Simulation summary

## LaCo2Zn5 (Immm)
r²SCAN results
reflectance at a wavelength of 450 nm: 59 %
reflectance at a wavelength of 550 nm: 67 %
reflectance at a wavelength of 633 nm: 65 %
reflectance at a wavelength of 650 nm: 66 %

## Co1 Cu1 Ga1 Ni1 (F-43m)
r²SCAN results
reflectance at a wavelength of 450 nm: 49 %
reflectance at a wavelength of 550 nm: 61 %
reflectance at a wavelength of 633 nm: 66 %
reflectance at a wavelength of 650 nm: 67 %